Compound	Case	Functional	Remark	Result
C on Si's site near the interface of nitrided SiO2 on 4H-SiC(11-20)	0.9 Å into the 4H-SiC from interface 2, at a site bonded to 1 C + 2 N + 1 O	HSE06	one site in one model	M_tot (spin) for charge state -2 0.00 μ_B; nearest-neighbor distance of the C atom, to O, charge state -2 1.422 Å; IAO atomic charge of C for the defect in charge state -2 -0.02 e
O vacancy near the interface of SiO2 on Si(001) under 1.5% biaxial compression	d = 2.7 Å from interface 1 into a-SiO2, local coordination 2 × Si	HSE06	one site in one model	M_tot (spin) for charge state 0 0.00 μ_B; d_min(Si–Si) across the vacancy, q = 0 2.39 Å
an O vacancy near the interface of amorphous SiO2 on amorphous InGaZnO4	0.7 Å into the amorphous InGaZnO4 from interface 2, at a site bonded to 1 In + 1 Si + 1 Zn	HSE06	one site in one model	M_tot (spin) for charge state 0 0.00 μ_B; min. Si-In distance across vacancy (charge state 0) 2.72 Å